Simulation summary

tetragonal Li₄BaP₂ (space group I4₁/amd, tetragonal), (110) slab, d_slab = 8.2 Å by PET-MAD-S 1.6 (machine-learned potential) -> surface energy 0.87 J/m2
orthorhombic TaW (space group Cmme, orthorhombic), (110) slab, d_slab = 7.9 Å by PET-OMAD-S (machine-learned potential) -> surface energy 3.27 J/m2
tetragonal HfTiN₂ (space group P4/mmm, tetragonal), (110) slab, d_slab = 4.4 Å by PET-OMAD-S (machine-learned potential) -> surface energy 1.37 J/m2
orthorhombic Ga₂AlAs₂Sb (space group Imm2, orthorhombic), (010) slab, d_slab = 4.1 Å by SevenNet-0 (machine-learned potential) -> surface energy 0.38 J/m2
tetragonal ThPd₂Si₂ (space group I4/mmm, tetragonal), (100) slab, d_slab = 10.4 Å by LDA -> surface energy 1.94 J/m2
GeSb2Se2Te2 (space group R-3m), (10-11) surface, 7.1 Å film by r2SCAN -> surface energy 0.14 J/m2
tetragonal LuRu₂Si₂ (space group I4/mmm, tetragonal), (100) slab, d_slab = 8.3 Å by PBEsol (remark: doubtful: it includes the strain energy of another functional's geometry) -> surface energy 2.47 J/m2
trigonal InGaN₂ (space group P3m1, trigonal), (112̄0) slab, d_slab = 10.1 Å by PET-OMat-S (machine-learned potential) -> surface energy 1.20 J/m2
orthorhombic MoPt₂ (space group Immm, orthorhombic), (001) slab, d_slab = 16.7 Å by PBE -> surface energy 2.24 J/m2
orthorhombic TaTiSi₂ (space group Cmmm, orthorhombic), (010) slab, d_slab = 11.4 Å by PBEsol (remark: doubtful: it includes the strain energy of another functional's geometry) -> surface energy 1.53 J/m2
monoclinic sodium hydroxide, (010) slab, d_slab = 8.4 Å by r2SCAN (remark: doubtful: it includes the strain energy of another functional's geometry) -> surface energy 0.51 J/m2
tetragonal zirconium trialuminide, (100) slab, d_slab = 6.0 Å by r2SCAN (remark: doubtful: it includes the strain energy of another functional's geometry) -> surface energy 1.84 J/m2
bcc indium, (001) slab, d_slab = 11.2 Å by r²SCAN+D4 -> surface energy 0.53 J/m2; vs experimental value: In (I4/mmm): mean surface energy 0.63 J/m² (generally measured just below the melting point)
orthorhombic InAlN₂ (space group Pmc2₁, orthorhombic), (010) slab, d_slab = 11.5 Å by PBEsol -> surface energy 1.63 J/m2
monoclinic NiFe (space group C2/m, monoclinic), (001) slab, d_slab = 12.8 Å by MACE-MPA-0 (machine-learned potential) -> surface energy 2.73 J/m2
orthorhombic tungsten diphosphide, (010) slab, d_slab = 22.3 Å by SevenNet-l3i5 (machine-learned potential) -> surface energy 0.79 J/m2
orthorhombic Mg₂ZnO₃ (space group Immm, orthorhombic), (001) slab, d_slab = 9.1 Å by WC (remark: doubtful: it includes the strain energy of another functional's geometry) -> surface energy 2.32 J/m2
MoRuAl4 (space group Cmmm), (100) surface, 4.5 Å film by PET-OMAD-S (machine-learned potential) -> surface energy 1.87 J/m2
rhombohedral dicalcium nitride (Ca₂N) (space group R3̄m, rhombohedral), (112̄0) slab, d_slab = 9.0 Å by PBE+D3(BJ) (remark: doubtful: it includes the strain energy of another functional's geometry) -> surface energy 1.01 J/m2
orthorhombic iron tetraboride (FeB₄) (space group Pnnm, orthorhombic), (010) slab, d_slab = 7.9 Å by LDA (remark: doubtful: it includes the strain energy of another functional's geometry) -> surface energy 4.35 J/m2
cubic silver (Ag) (space group Fm3̄m, cubic), (111) slab, d_slab = 4.8 Å by MACE-MPA-0 (machine-learned potential) -> surface energy 0.70 J/m2; vs experimental value: Ag (Fm-3m): mean surface energy 1.14 J/m² (crystal-vapor)
Ta (space group Im-3m), (001) surface, 11.5 Å film by PET-OMat-S (machine-learned potential) -> surface energy 2.51 J/m2; vs experimental value: Ta (Im-3m): mean surface energy 2.5 J/m² (at the melting point)
rhombohedral KYS₂ (space group R3̄m, rhombohedral), (112̄0) slab, d_slab = 8.1 Å by revPBE (remark: doubtful: it includes the strain energy of another functional's geometry) -> surface energy 0.53 J/m2
rocksalt tin selenide, (110) slab, d_slab = 19.2 Å by PBE (remark: doubtful: it includes the strain energy of another functional's geometry) -> surface energy 0.29 J/m2